Calculated properties

Ba1 Ca2 Mg1 (P4mm)
functional: PBEsol
density of states N(E) averaged over approximately EF ± 0.2 eV: 1.111 states/eV per atom
average electron speed at the Fermi level: 2.457 10⁵ m/s

Al2 Ni1 Ru2 (I4mm), (110) face, 4.2 Å thick
functional: PBEsol
density of states N(E) averaged over approximately EF ± 0.2 eV: 1.108 states/eV per atom

Cu3 Mg2 P1 (P6₃/mmc), (101̄0) face, 12.9 Å thick
functional: r2SCAN
density of states N(E) averaged over approximately EF ± 0.2 eV: 0.231 states/eV per atom

Co2 Cu1 Pt2 (Imm2), (010) face, 7.2 Å thick
functional: PBEsol
density of states N(E) averaged over approximately EF ± 0.2 eV: 1.018 states/eV per atom
spin polarization ratio near the Fermi energy: -56.69 %
largest single-site spin moment (m_max): 1.961 μ_B

ordered ZrZnGa₀.₅Al₀.₅ (P6̄m2)
functional: HSE06
density of states N(E) averaged over approximately EF ± 0.2 eV: 0.276 states/eV per atom

ordered W₀.₆₂₅Mo₀.₃₇₅ (R32)
functional: HSE06
remark: doubtful
density of states N(E) averaged over approximately EF ± 0.2 eV: 0.289 states/eV per atom

Mo4 Zr1 (I4/m), (100) face, 3.6 Å thick
functional: HSEsol
density of states N(E) averaged over approximately EF ± 0.2 eV: 0.757 states/eV per atom

Ga1 Sn2 Y6 (P6̄2m), (101̄0) face, 21.3 Å thick
functional: optB88-vdW
density of states N(E) averaged over approximately EF ± 0.2 eV: 1.559 states/eV per atom